First-principles data

* Ac2HfP2N6 (R-3m): r²SCAN hole mass (in the ab plane) 1.2 m_e, hole mass (along c) 0.40 m_e
* HgSb2F12 (P-1, triclinic): r2SCAN+rVV10 hole mass (at 11° from c) 8.3 m_e, hole mass (at 13° from a) 29 m_e
* Gd4NCl5 (C2/m, monoclinic): r²SCAN hole mass (along b) 0.15 m_e, hole mass (at 2° from c) 1.7 m_e, hole mass (at 2° from the normal to the bc plane) 20 m_e
* Sn2InNa2Cl7 (Imm2, orthorhombic): r2SCAN+rVV10 hole mass (along a) 0.28 m_e, hole mass (along c) 0.37 m_e
* MgRb2H4 (Pnma, orthorhombic): r²SCAN hole mass (along a) 1.6 m_e, hole mass (along b) 2.7 m_e, hole mass (along c) 6.1 m_e
* TlCuAsO4 (C2/c): r²SCAN hole mass (at 8° from [101]) 3.4 m_e, hole mass (along b) 3.7 m_e, hole mass (at 26° from a) 9.1 m_e
* Bi6O5F8 (P1): r²SCAN hole mass (along a) 5.9 m_e, hole mass (at 13° from b) 33 m_e
* Pd2AgLiF8 (Cmmm, orthorhombic): r²SCAN hole mass (along b) 1.5 m_e, hole mass (along a) 1.6 m_e, hole mass (along c) 9.6 m_e
* C30H18N6 (P-1, triclinic): r2SCAN+rVV10 hole mass (at 2° from [1−10]) 2.8 m_e, hole mass (along [110]) 11 m_e
* CsMgPO4 (Pnma): r²SCAN hole mass (along c) 2.1 m_e, hole mass (along b) 2.1 m_e, hole mass (along a) 25 m_e
* (Cl3)(AsF6) (P21/c): r2SCAN+rVV10 hole mass (at 24° from [101]) 8.8 m_e
* Au6KCs3S5 (P31m, trigonal): r2SCAN+rVV10 hole mass (in the ab plane) 3.1 m_e, hole mass (along c) 2.7 m_e
* Ba10Cu5O17 (P-1): HSE06 hole mass 1.7 m_e, hole mass in the lightest direction 0.63 m_e, hole mass in the heaviest direction 16 m_e, hole density of states mass 2.7 m_e, effective density of valence states at 300 K 1.1e+20 per cm³
* InUCl6 (R-3): r2SCAN+U hole mass (in the ab plane) 10 m_e, hole mass (along c) 2.7 m_e
* Na2HgNiF7 (Imma): r2SCAN+U hole mass (along a) 1.0 m_e, hole mass (along c) 22 m_e, hole mass (along b) 26 m_e
* Pd(NO3)2·2H2O (P2_1/c, monoclinic): r2SCAN+rVV10 hole mass (along c) 16 m_e, hole mass (along b) 40 m_e
* HgK2TeSe (P2_1/m, monoclinic): r2SCAN+rVV10 hole mass (along b) 0.25 m_e, hole mass (at 2° from [101]) 2.0 m_e, hole mass (at 16° from [10−1]) 6.1 m_e
* HgRb2Cl4 (P2_1/m, monoclinic): r2SCAN+rVV10 hole mass (along b) 0.56 m_e, hole mass (at 7° from c) 37 m_e
* K5Te3 (I4/m): r2SCAN+rVV10 hole mass (in the ab plane) 5.9 m_e, hole mass (along c) 2.8 m_e
* In4I3Cl (Cmmm): r2SCAN+rVV10 hole mass (along a) 0.18 m_e, hole mass (along c) 0.22 m_e, hole mass (along b) 0.40 m_e
* V2TiBi6O16 (C2, monoclinic): r²SCAN hole mass (at 16° from [101]) 2.6 m_e, hole mass (at 7° from [10−1]) 8.5 m_e, hole mass (along b) 13 m_e
* CrAcSbO6 (Cc, monoclinic): r2SCAN+U hole mass (at 26° from the normal to the bc plane) 4.4 m_e, hole mass (along b) 9.5 m_e, hole mass (along [10−1]) 12 m_e
* Au2F5 (C2/c): r²SCAN hole mass (at 19° from c) 1.6 m_e, hole mass (at 19° from the normal to the bc plane) 5.5 m_e, hole mass (along b) 7.2 m_e
* CaSb2F12 (C2): r2SCAN+rVV10 hole mass (along b) 7.0 m_e, hole mass (along a) 21 m_e
* K2Ti(IO3)6 (R-3): r²SCAN hole mass (in the ab plane) 9.0 m_e, hole mass (along c) 5.1 m_e
* In2MoO6 (P42/mnm): r²SCAN hole mass (in the ab plane) 2.1 m_e, hole mass (along c) 2.5 m_e
* Li2HfTeO6 (R3): r²SCAN hole mass (in the ab plane) 3.8 m_e, hole mass (along c) 3.0 m_e
* C10H8Br2HgN2S2 (C2/c, monoclinic): r2SCAN+rVV10 hole mass (normal to the bc plane) 3.4 m_e, hole mass (along b) 9.7 m_e, hole mass (along c) 20 m_e
* PdNi3Ca3O8 (R-3m, rhombohedral): r2SCAN+U hole mass (in the ab plane) 1.9 m_e
* C14H16BrNO4 (P2_1, monoclinic): r2SCAN+rVV10 hole mass (along b) 1.0 m_e
* Cu6GeMoS8 (P6_3mc, hexagonal): r²SCAN hole mass (in the ab plane) 1.7 m_e, hole mass (along c) 1.3 m_e
* Gd2CsF7 (Cmmm, orthorhombic): r²SCAN hole mass (along a) 3.7 m_e